Calculated properties

compound & symmetry & theory & phonon contribution to the Helmholtz free energy (T = 50 K) [meV per atom] & phonon contribution to the Helmholtz free energy (T = 100 K) [meV per atom] & phonon contribution to the Helmholtz free energy (T = 200 K) [meV per atom] & phonon contribution to the Helmholtz free energy (T = 298 K) [meV per atom] & phonon contribution to the Helmholtz free energy (T = 600 K) [meV per atom] & phonon contribution to the Helmholtz free energy (T = 1000 K) [meV per atom] \\
\hline
PbTi$_{2}$O$_{6}$ & C2/m, No. 12 & r²SCAN & 67 & 66 & 57 & 41 & -45 & -213 \\
BaCaMn2O5 & P4/mmm & r²SCAN+U & 59 & 57 & 48 & 31 & -59 & -235 \\
ordered KTe$_{0.5}$S$_{1.5}$ & P2$_{1}$/c, No. 14 & r²SCAN+rVV10 & 28 & 23 & 0.0 & -34 & -181 & -436 \\
Bi$_{2}$MnSe$_{4}$ & C2/m, No. 12 & r²SCAN+rVV10 & 19 & 12 & -16 & -56 & -222 & -503 \\